Simulation summary

According to LAK on r2SCAN geometries, an O atom (neighbours Zn at 2.00 Å (which has 4 O), Zn at 2.05 Å (4 O), In at 2.14 Å (5 O), In at 2.29 Å (4 O); 2.5 Å from the defect) at an O vacancy (charge +1; the missing O was bonded to 3 In and 1 Ga; nearest metals In at 2.0 Å, In at 2.2 Å, In at 2.3 Å, Ga at 2.9 Å and Zn at 3.2 Å) in amorphous 3:1:2 indium-gallium-zinc oxide (remark: a learned potential made the glass; this form is never the stable one in HSE06) has an integrated s spin density within the atom's PAW sphere of 0.009 electrons and an on-site p spin magnetisation within the PAW radius of 0.093 electrons.

According to HSE06 on r2SCAN geometries, a Zn atom (neighbours O at 1.86, 1.91 and 2.00 Å; nearest metal Ga at 2.82 Å; 1.96 Å from the defect) at an O vacancy (charge +1; the missing O was bonded to 2 In, 1 Ga and 1 Zn; nearest metals Ga at 1.5 Å, Zn at 2.0 Å, In at 2.1 Å, In at 2.6 Å and Zn at 3.3 Å) in non-crystalline InGaZnO<sub>4</sub> formed by cooling at 3 kelvin per picosecond (remark: a learned potential made the glass; this form is never the stable one in HSE06) has an integrated s spin density within the atom's PAW sphere of 0.024 electrons, an on-site p spin magnetisation within the PAW radius of 0.042 electrons and a d-orbital spin population in the atom's PAW sphere of 0.012 electrons.